Computed values

[DFT-r2SCAN] intermetallic SrAu2GaSn [#129]: number of electrons in occupied 5d states per Au atom = 9.6, occupied Au 5d band centre relative to EF = -5.05 eV, number of electrons in occupied 4s states per Ga atom = 1.5, occupied Ga 4s band centre relative to EF = -6.61 eV, number of electrons in occupied 4p states per Ga atom = 2.6, occupied Ga 4p band centre relative to EF = -3.06 eV